DFT results

The reaction C-H* + RuO4 → C-(RuO4·H)* at a full inhibitor layer of HCOOH (bound by HCOOH + OH* → CHO2* + H2O; 1.4 per nm²) on methylated amorphous SiO₂ with 2.8 Si-CH₃/nm² and 1.4 OH/nm² (model of SiOCH) (1.45 nm² supercell, gas pressure 10 Pa) was studied in transition-state theory on HSE06-D3(BJ)//r2SCAN+rVV10 (remark: not checked against measurements; one patch of a glass that a learned potential made; the slab may have a lower form; with estimated vibrations), where its log10 of the rate constant from the adsorbed state in s⁻¹ at 250 °C equals 0.5.
Within detailed balance with unit sticking on rev-vdW-DF2, Al(C2H5)2Cl adsorbed on Al-terminated Al3Ti(110) (remark: this method missed its lab check on binding energies; some starts fell apart, so it may be short-lived) is found to have a log10 of the rate constant for desorption in s⁻¹ at 200 °C of 4.7, a log10 of the rate constant for desorption in s⁻¹ at 300 °C of 6.9 and a log10 of the rate constant for desorption in s⁻¹ at 400 °C of 8.4.
The reaction CF3COOH → O2CCF3* + H* on non-crystalline HfO₂ with 6.7 surface OH groups per square nanometer (surface cell area 1.19 nm²) was studied in r2SCAN+rVV10 (remark: one patch of a glass that a learned potential made; other bonds change too), where its final-state (FS) bond length of the new H–O bond equals 0.97 Å and its final-state (FS) bond length of the new O–Hf bond equals 2.30 Å.
Within r2SCAN, C solute atom at the Σ9 (114) symmetric tilt grain boundary about the [11̄0] axis in body-centred cubic W (Γ = 1/0.85 atoms/nm²) (remark: not checked against measurements) is found to have a ΔE_seg,FS of an interstitial solute from bulk W, no solute repositioning after cleavage (negative if bound) of -2.89 eV.
Within r2SCAN with half a core hole, an O atom (neighbours Ga at 1.86 Å (which has 4 O), In at 2.16 Å (6 O), In at 2.17 Å (6 O)) in amorphous 1:2:1 indium-gallium-zinc oxide (pristine structure from quench run 3, 1 eV line broadening, absolute energy scale set by the measured peak of ZnO) (remark: not checked against measurements; a learned potential made the glass) is found to have a maximum cross-section σ_max of the 1st of 2 O K-edge absorption peaks of 1.00 Mb and a X-ray absorption cross-section σ at the 2nd of 2 O K-edge peaks of 1.19 Mb.
Within optB88-vdW//r2SCAN+rVV10, the reaction Si-H* + HfCl4 → Si-Cl* + HfHCl3 on H/Si(100)-(2×1) at one H per dimer atom (surface cell area 1.18 nm²) (remark: not checked against measurements) is found to have a ΔE_rxn (separated reactants → adsorbed products) of 0.40 eV, a net reaction energy with reactants and products at infinite separation of 1.10 eV and a byproduct desorption energy, E_des of 0.70 eV.
Within transition-state theory with Eckart tunneling on PBE0-D3(BJ)//ωB97X-D3(BJ), the gas-phase reaction Ru(chd)(CO)2 + Si(OH)2(OSiH3)2 → RuH(OSi(OH)(OSiH3)2)(chd)(CO)2 (second reactant: a molecular model of a geminal silanol; surface modeled: silica; chd: 1,3-cyclohexadiene) (remark: not checked against measurements) is found to have a log10(k∞/cm³ molecule⁻¹ s⁻¹) at 100 °C of -26.5, a log10(k∞/cm³ molecule⁻¹ s⁻¹) at 200 °C of -24.7, a log10(k∞/cm³ molecule⁻¹ s⁻¹) at 300 °C of -23.4 and a log10(k∞/cm³ molecule⁻¹ s⁻¹) at 400 °C of -22.4.
A Ga atom (bonded to 4 O at 1.80 to 1.93 Å) in amorphous 2:3:1 indium-gallium-zinc oxide (defect-free quenched configuration #2) was studied in HSE06 on r2SCAN geometries (remark: such values missed their lab check; a learned potential made the glass), where its ⁷¹Ga C_Q equals 24.3 MHz.
the gas-phase reaction GeBr4 + NH3 → GeBr3(NH2) + HBr was studied in PBE0-D3(BJ), where its absolute value of the TS imaginary frequency equals 90 cm-1, its TS N-H bond distance (cleaving bond) equals 1.106 Å, its TS Ge-Br bond distance (cleaving bond) equals 3.271 Å, its Br-H distance of the forming bond at the TS equals 1.922 Å and its Ge-N distance of the forming bond at the TS equals 1.934 Å.
A surface Mg atom (bonded to 5 O; 2.2 Å below the adsorbate-free surface's top heavy atom) beside intact adsorbed TiCl4 on bare MgO(100) (coverage 0.71 per nm²) was studied in PBEsol ΔSCF on r2SCAN+rVV10 geometries (remark: its lab check passed, but had no case like this; a bond of the surface opens), where its binding energy offset of the magnesium 2p3/2 photoemission peak from the substrate's own peak equals 0.45 eV.
An In atom (neighbours O at 2.09, 2.13, 2.16, 2.17 and 2.29 Å; nearest metal Zn at 3.00 Å; 2.59 Å from the defect) at an O vacancy (charge +1; the missing O was bonded to 1 In and 3 Zn; nearest metals Zn at 1.8 Å, Zn at 2.0 Å, Zn at 2.4 Å, In at 2.6 Å and Zn at 3.1 Å) in amorphous InZnO_x (In/Zn = 1/3) was studied in HSE06 on r2SCAN geometries (remark: not checked against measurements; a learned potential made the glass; it may ionize in a larger cell; this method's Ga and In couplings were 30 to 70% too small in two measured radicals; the isotropic part lacks core polarization; this form is never the stable one in HSE06), where its A_iso(¹¹⁵In) equals 105 MHz, its ¹¹⁵In hyperfine coupling tensor principal component (smallest in magnitude) equals 101 MHz, its ¹¹⁵In HFCC (intermediate-magnitude principal component) equals 102 MHz and its ¹¹⁵In hyperfine interaction along the principal axis of strongest coupling equals 112 MHz.
The etch step (*Ge)(*GeH)2GeH + H2O(g) + NH3(g) → (*Ge)(*GeH)2Ge(OH) + H2(g) + NH3(g) (H2O replacing H, with NH3 as the proton's relay) on H-Ge(110) surface with each top Ge atom singly terminated (cell area 1.36 nm²) was studied in HSE06-D3(BJ)//r2SCAN+rVV10 (remark: its k-points omit Γ, so the gap may be too wide), where its computed HOMO–LUMO gap of the thin slab before the step, including surface states equals 2.47 eV, its slab valence band maximum (VBM) including surface states, relative to vacuum, before reaction equals -5.15 eV, its energy of the lowest unoccupied state of the initial slab, referenced to vacuum equals -2.68 eV, its computed thin-slab bandgap (transition state, surface states included) equals 2.36 eV, its computed band gap Eg of the thin slab after reaction (surface states included, any gas-phase product removed) equals 2.47 eV and its E_HOMO of the reacted slab (E_vac = 0, any gas product removed) equals -5.30 eV.
A C atom (bonded to H, O and 2 C) of intact adsorbed iPrOH on pristine NiAl (110) facet (θ = 1.08 nm⁻²) was studied in r2SCAN+rVV10, where its d_C-H equals 1.10 Å, its d_C-O equals 1.48 Å, its r(C-C) equals 1.51 Å and its height h above the top non-H atom of the adsorbate-free slab equals 3.1 Å.
Within ωB97X-D3(BJ), gaseous MoCpMe(CO)3⁺ (doublet, cation of: tricarbonyl(cyclopentadienyl)(methyl)molybdenum) is found to have a Mo Hirshfeld charge of 0.46 e, a Hirshfeld fragment charge of Cp of 0.30 e, a net Hirshfeld charge on the Me ligand of -0.09 e, a lowest CO ligand charge (Hirshfeld) of 0.08 e, a highest Hirshfeld charge on any carbonyl ligand of 0.12 e and a Hirshfeld atomic spin population of molybdenum of 0.68.
a ferroelectric Pca2_1 Hf₀.₅Zr₀.₅O₂(001) film sandwiched between Mo(110) electrodes under short-circuit conditions (8 cation planes thick, ordered alloy, bcc Mo strained to fit the film, abrupt single-domain model, polarization counted from cubic fluorite, with 1/6 O added for each outermost cation at its top interface, at the top electrode) was studied in r2SCAN+rVV10 (remark: this method missed its lab check; includes any change in the interface's bonding), where its change in electron barrier height on polarisation reversal (pointing away from the electrode minus towards it) equals -0.08 eV, its ΔφBn on switching P from pointing toward the electrode to pointing away from it, scaled to the thick-film limit equals -0.08 eV and its effective screening length equals -0.006 Å.
Y-doped wurtzite Al₀.₆₇Sc₀.₃₃N with Y on 8.33% of cation sites (biaxially strained (+2%) (0001) film, single Al₂₈Sc₁₆Y₄N₄₈ SQS, coherent polarization reversal through the layered hexagonal phase) was studied in HSE06 on r2SCAN+rVV10 geometries, where its computed bandgap energy (at the transition state) equals 2.22 eV.
Within r2SCAN+rVV10, dimethylbis(methylcyclopentadienyl)hafnium adsorbed on a full inhibitor layer of acetic acid (bound by AcOH + NH2* → C2H3O2* + NH3; 4.3 per nm²) on amorphous Si₃N₄ film surface with NH₂ and NH site densities of 4.3 and 4.3 nm⁻², respectively (surface cell area 1.16 nm²) (remark: not checked against measurements; one patch of a glass that a learned potential made; the slab has a lower form) is found to have a molecular adsorption energy (negative if bound) of -0.93 eV.
the gas-phase dissociation AlH(OH)2 → AlH(OH) + OH was studied in r2SCAN-D4//ωB97X-D3(BJ) (remark: not checked against measurements), where its BDE at 0 K equals 5.32 eV.
The reaction O-H* + SiHCl3 → O-SiHCl2* + HCl (first ligand exchange) on non-crystalline InGaZnO₄ bearing 6.9 surface OH groups per nm² (cell area 1.16 nm²) was studied in RPBE//r2SCAN+rVV10 (remark: not checked against measurements; one patch of a glass that a learned potential made), where its reaction energy after byproduct desorption, relative to the separated reactants equals -0.27 eV, its reaction energy from separated reactants to separated products at the most favorable site found equals -0.11 eV, its ΔE_rxn from separated reactants to products still adsorbed on the surface equals -0.22 eV and its energy cost of releasing the product molecule from the surface into the gas phase equals -0.05 eV.
Within ωB97M-V//ωB97X-D3(BJ), SnCl₃(OAc) → SnCl₃ + OAc (gas phase) (remark: not checked against measurements) is found to have a BDE at 0 K of 3.68 eV.
Within ωB97M-V//ωB97X-D3(BJ), the gas-phase dissociation HfCp(NMe2)2⁻ → Hf(NMe2)2⁻ + Cp (remark: not checked against measurements; more diffuse functions might bind the anion more; the ion is at best metastable) is found to have a ΔE of dissociation at 0 K of 4.24 eV.
Within r2SCAN, Mg-doped polar orthorhombic Hf₀.₅Zr₀.₅O₂ (Pca2₁) with Mg on 3.12% of cation sites and charge-compensating vacancies on 1.56% of O sites ((001) film, biaxial strain ε = 0%, one quasi-random cation arrangement in a Zr₁₆Hf₁₅MgO₆₃ cell) (remark: not checked against measurements) is found to have a mean static dielectric constant at fixed strain of 23.5, an out-of-plane static dielectric constant at fixed strain of 25.3, a ⟨ε∞⟩ of 4.80, an ε11^S (static, a = long axis) of 20.3, a static dielectric constant along b at fixed strain of 25.1 and a polar-axis (c) static dielectric constant, strain-clamped of 25.3.
The gallium-oxygen pair (Ga_Al–O_N) in 2H-AlN (lowest formation energy configuration for each q) was studied in DD-r2SCAN (remark: not checked against measurements), where its V_rel (q = -1, EF = VBM) equals 6.3 Å^3, its relaxation volume in charge state -1 with the Fermi level at the conduction band minimum equals -0.7 Å^3, its ∂E^f/∂ε_biax, (001) plane, tensile ε > 0, q = -1, EF = VBM equals -208 meV/%, its strain sensitivity of the defect formation energy under [100] uniaxial tensile stress, signed minimum over orientations (q = -1, Fermi level at VBM) equals -92 meV/% and its strain coefficient of the formation energy (tension positive) for uniaxial loading along [100] with free lateral relaxation, most positive over orientations, charge -1, Fermi level at EV equals -37 meV/%.
Within r2SCAN, an O atom (bonded to 3 Ga; 1.97 Å from the defect) at interstitial H (charge +1; as a hydroxyl; nearest metals Ga at 2.4 Å, Ga at 2.4 Å, Ga at 2.7 Å, Ga at 2.8 Å and Ga at 3.0 Å) in amorphous InGaO_x (In/Ga = 1/2) (remark: not checked against measurements; a learned potential made the glass; includes a lasting rearrangement of the glass; without the cell's charged background, about 0.2 eV higher per unit of positive charge; with the core hole its sign may differ) is found to have an initial-state O 1s binding energy relative to the average for oxygen in the defect-free film of 0.79 eV and a defect-induced initial-state shift in the O 1s binding energy of the same atom of 0.16 eV.
A self-supporting film (orientation (111), thickness 1.81 nm) of Pt (Fm3̄m, cubic) (8 ML, T = 300 K, I ∥ [101̄]) was studied in PBEsol (remark: not checked against measurements), where its ballistic conductance per unit width at E − EF = -0.2 eV equals 43.3 G₀/nm, its ballistic conductance per unit width at E − EF = -0.1 eV equals 46.0 G₀/nm, its ballistic conductance per unit width at E − EF = +0.1 eV equals 38.1 G₀/nm and its ballistic conductance per unit width at E − EF = +0.2 eV equals 32.0 G₀/nm.
Within ωB97M-V/SMD//B3LYP-D4, the third transition state in the aqueous cleavage of the B-N bond of B(OH)2-NHB(NH2)2 (a cluster model of boron nitride) by HF with H3O⁺ (3 further explicit waters, etchant at 1 mol/L, its parts already together, associative path; at this point: B-N breaks) is found to have a B(central)–N(leaving) Wiberg index of 0.26, a net atomic charge of the boron centre from intrinsic atomic orbitals of 0.99 e and an IAO-derived partial atomic charge on the N being displaced of -0.78 e.
the aqueous oxidation of the Ge-Ge bond of Ge(GeH3)(OH)2-GeH3 (a cluster model of germanium) by HOCl (3 further explicit waters, etchant at 1 mol/L, multistep oxidation) was studied in LC-ωPBE-D3(BJ)/SMD//B3LYP-D4 (remark: this method missed its lab check; B3LYP-D4 and ωB97M-V disagree, so the saddle may be misplaced; ωB97M-V's barriers for Ge and SiGe are far above those from measured etch rates), where its Δ‡G at 25 °C (greatest increase from the reactants or any preceding local minimum) equals 131.1 kJ/mol and its decadic logarithm of the Eyring–Polanyi rate per bond in s⁻¹ at 25 °C with etchant at 1 mol dm⁻³ equals -10.2.
hydrogen interstitial near the heterointerface of an amorphous SiO₂ film on amorphous InGaZnO₄ (1.9 Å deep in the amorphous InGaZnO₄ measured from interface #2, number of O bonds 1 for charge +1 e and 1 for charge -1 e) was studied in TASK (remark: one site in one model; the glass itself may hold the carrier; the H stays a proton, with its electrons on the stack's own atoms; the same calculation in HSE06 missed its lab check), where its defect level (+1/-1) above EV of a-InGaZnO₄ equals 2.44 eV.
Within harmonic transition-state theory on rev-vdW-DF2, the bimolecular surface reaction of AlH₃Cl and MoO₂Cl adsorbates to MoHO₂Cl and AlH₂Cl adsorbates on the (110) face of molybdenum (remark: this method missed its lab check on barriers; a bond is so stretched that an adsorbate may be little more than its pieces; the barrier may be far too high, as the path may not begin at the reactant's lowest pose; the path may not begin at the reactant's pose; only an estimate, as no saddle converged) is found to have a common logarithm of the rate constant of the forward reaction in s⁻¹ per site, at 200 °C and unit coverages of 0.7, a common logarithm of the rate constant of the forward reaction in s⁻¹ per site, at 300 °C and unit coverages of 2.8 and a common logarithm of the rate constant of the forward reaction in s⁻¹ per site, at 400 °C and unit coverages of 4.3.
Within ωB97M-V/C-PCM//B3LYP-D4, Si nitride Si-N scission by H₂SO₄ (SiF₃-NHSiH₃ cluster, aqueous phase) (associative route in 1 M pre-associated etchant with 3 extra explicit solvent waters) (remark: this method missed its lab check) is found to have a Gibbs energy change ΔG for forming the prereaction complex from the separated reactants at 25 °C of 31.4 kJ/mol, a ΔG‡(TS1) vs. separated reactants (Si–O formation, 25 °C) of 41.2 kJ/mol, a ΔG for forming the first intermediate, an adduct, from the separate reactants at 25 °C of 32.1 kJ/mol, a G(TS2) − G(separated reactants) for H transfer at 25 °C of 30.7 kJ/mol, a relative free energy at 25 °C of the adduct formed as the second intermediate, with the sum of the isolated reactants set to zero of 1.5 kJ/mol and a Gibbs free energy of the product complex relative to the separated reactants at 25 °C of -36.2 kJ/mol.
Within LC-ωPBE-D3(BJ)/SMD//B3LYP-D4, aqueous-phase Si–C scission by F⁻ in the SiF₃-CH(SiH₃)₂ cluster model of SiC or SiCO (3 additional explicit H₂O, etchant at 1 mol L⁻¹, associative reaction path) (remark: this method missed its lab check; the change with temperature is unreliable) is found to have a decadic logarithm of the Eyring–Polanyi rate per bond in s⁻¹ at 80 °C with etchant at 1 mol dm⁻³ of -5.5.
Within scalar-relativistic PBE0, an isolated system of two neutral calcium atoms (lowest electronic state found, unrestricted calculation) (remark: unlike r2SCAN's) is found to have a net unpaired electron count at an internuclear distance of 0.25 Å of 0.00, a net unpaired electron count at an internuclear distance of 0.35 Å of 0.00 and a net unpaired electron count at an internuclear distance of 2.6 Å of 0.00.